Simulation summary

HgC2N3 (P-1, No. 2) | optB86b-vdW | volume 15.7 Å³/atom
Zr3P2Te (P6_3/mmc, No. 194) | r2SCAN | net magnetic moment 0.00 μB/atom